DFT (PBE) gives CaV<sub>2</sub>As<sub>2</sub> (P-3m1) a DOS within ~0.2 eV of E<sub>F</sub> of 0.481 states/eV per atom, a shear modulus (VRH average) of 35.39 GPa, a modulus of elasticity (Hill average) of 93.13 GPa, a C11 of 136.6 GPa, a C12 of 77.66 GPa and a C13 of 46.32 GPa.
PBE+D3(BJ) predicts that a nanosheet of InGaSSe (R3m) (1 layer) has a cleaving energy of 0.3 J/m².